CuZn₂F₈ in C2/m by r2SCAN => nearest neighbours (Cu–F) 1.85 Å, nearest neighbours (Zn–F) 1.89 Å
MnPdSb6 in C2/m by r2SCAN+rVV10 => states at the Fermi level per eV per atom of its element (Mn 3d) 0.71, states at the Fermi level per eV per atom of its element (Pd 4d) 0.27, states at the Fermi level per eV per atom of its element (Sb 5s) 0.064, states at the Fermi level per eV per atom of its element (Sb 5p) 0.32
TaRhAu in Imm2 by r2SCAN => resistivity times mean free path along worst axis 39.5 ×10⁻¹⁶ Ω m²
C₃H₆LiO₇P in P1̄ by r2SCAN + spin-orbit coupling => r2SCAN gap with the coupling 3.70 eV
SrMg₃(CO₃)₄ in R32 by HSE06 => computed band gap 7.0 eV
Cs₄Y₃NpSe₈ in R3̄m by r2SCAN+rVV10 => net magnetic moment 0.2 μB/atom
HoAgSe2 in I41md by HSE06 (remark: 4f levels left out) => computed band gap 1.4 eV
AgCuF3 in P4/mmm by r2SCAN+U => largest spin moment within a sphere 0.80 μB
PbZnNiO₄ in Imma by r2SCAN+U => hole mass (along a) 0.76 m_e, hole mass (along b) 18 m_e
DyCuSi in P6₃/mmc by r2SCAN => nearest neighbours (Cu–Si) 2.37 Å, nearest neighbours (Dy–Cu) 3.03 Å
FrHg₅Cl₁₁ in C2/m by r2SCAN+rVV10 => field gradient Vzz (Fr) -17.1 ×10²¹ V/m², field gradient's asymmetry (Fr) 0.68
Na₂AgPaS₄ in P2/m by r2SCAN => computed least direct gap 0.81 eV, computed band gap with spin-orbit coupling 0.62 eV